Computed values

Mo2S3Se in P-6m2, Fe substituting for Mo (site 1 of 3), 1 in 12; PBE+D3(BJ); total magnetization of the cell: 2 μB; largest single-site spin moment (m_max): 1.320 μB
Hf8S11ClSe4 in P3m1; r2SCAN+D3(BJ) (remark: doubtful: the moment doesn't fit the electron count, so bands are partly filled on this k-mesh); largest single-site spin moment (m_max): 0.067 μB
(110)-oriented HfTaC2 surface in P4/mmm, 9.1 Å film; PBE; workfunction: 3.42 eV
ZrPtSi2 in Pmc21; PBEsol; average volume per atom: 16.2 Å³/atom
(010)-oriented Ga2AsP surface in Cm, 17.6 Å film; MACE-MPA-0+D3(BJ) (machine-learned potential); γ_surf: 0.86 J/m2
KLiNb2O6 in R3; PBE; average volume per atom: 13.1 Å³/atom
PdNi2 in Immm; PBEsol; total magnetic moment per atom: 0.55 μB per atom
InCu3O2 in R-3m, (0001) surface, 9.7 Å film; PBEsol; average nearest-neighbor distance ⟨d_NN⟩: 1.926 angstrom; film thickness (nucleus to nucleus): 8.061 angstrom; min. internuclear distance: 1.829 angstrom
(110)-oriented CsCl-type MgSc surface, 10.1 Å film; WC; calculated band-gap energy: 0.00 eV
quartz (silica) in P3221, F_O, 1 in 18; PBEsol+D3(BJ) (remark: doubtful: it includes the strain energy of another functional's geometry); substitution energy: 2.81 eV
TiMoN in I41md, (110) surface, 5.9 Å film; PBE; workfunction: 3.47 eV
W3MoSSe7 in P3m1; PBE; calculated largest gap near E_F: 0.750 eV; calculated E_LUMO − E_HOMO: 0.750 eV
InGa3S6 in R3, In_i[0], 30-atom cell; LDA (remark: doubtful); total magnetization of the cell: 0.000 μB; largest single-site spin moment (m_max): 0.000 μB
stannite-type CZTSe, S_Se, 1 in 16; MACE-MPA-0 (machine-learned potential); substitution energy: -0.10 eV
Al5In3Ga4Te2Se10, nanosheet; PBE (remark: doubtful: it includes the strain energy of another functional's geometry); E_f: -0.57 eV atom⁻¹
(001)-oriented δ-titanium nitride surface, 8.5 Å film; LDA (VWN); mean density of states in a window of roughly ±0.2 eV centred on E_F: 0.572 states/eV per atom
GaBNP in Pmn21, Mn_B, 1 in 8; LDA; calculated E_LUMO − E_HOMO: 0.000 eV
Al4PAs3 in Pmm2, V_P[0], 32-atom cell; r2SCAN; average nearest-neighbor outward relaxation at the defect site: -0.176 angstrom; maximum displacement of a host atom from its unrelaxed position: 0.266 angstrom
Ga3Al2As3Sb2 in I-4m2, (100) surface, 6.3 Å film; PBE; workfunction: 4.82 eV
TaAg3 in I4/mmm; rSCAN; mean density of states in a window of roughly ±0.4 eV centred on E_F: 0.464 states/eV per atom
CuAu-I-type Ga2SbAs, Pb_Ga, 1 in 16; PBEsol; calculated E_LUMO − E_HOMO: 0.000 eV
Na3OCl in Pm-3m, neutral O vacancy, 35-atom cell, from the pure elements; r2SCAN; defect formation energy: 5.58 eV
Al2NP in R3m, (11-20) surface, 5.2 Å film; HSE06; ionization energy: 5.71 eV
zincblende iron mononitride, Co_Fe, 1 in 16; PBEsol (remark: doubtful); substitution energy: 0.34 eV
ScInN2 in P2/m; PET-OMat-S (machine-learned potential); shear modulus (VRH average): 104.5 GPa; modulus of elasticity (Hill average): 262.2 GPa; Poisson's ratio (Voigt–Reuss–Hill average): 0.254
(010)-oriented Ag2ZnSnO4 surface in C2/m, 6.4 Å film; MACE-MPA-0 (machine-learned potential); γ_surf: 0.74 J/m2
PbBr2 in Cmce, sheet, 2 layers; rev-vdW-DF2; ionization energy: 7.06 eV
(0001)-oriented β-silicon nitride surface, 4.3 Å film; PBE+D3 (remark: doubtful: it includes the strain energy of another functional's geometry); γ_surf: 3.12 J/m2 [experiment: Si3N4 (phase not stated): mean surface energy 1.8 J/m² (clean powder)]
(11-20)-oriented TaGe2Sb surface in R3m, 3.7 Å film; PBEsol; average nearest-neighbor distance ⟨d_NN⟩: 2.506 angstrom; film thickness (nucleus to nucleus): 2.864 angstrom; min. internuclear distance: 2.455 angstrom
Ag2ClBr in R-3m; PBE; calculated band-gap energy: 0.70 eV
(010)-oriented FeB-type YNi surface in Pnma, 8.2 Å film; SevenNet-l3i5 (machine-learned potential); γ_surf: 0.94 J/m2
rammelsbergite (NiAs2) in Pnnm; r2SCAN+rVV10; calculated band-gap energy: 0.00 eV [experiment: band gap 0.05 eV (β, rammelsbergite, marcasite type, ceramic, approximate thermal gap from 400-500 K data, sintered sample, resistivity versus temperature)]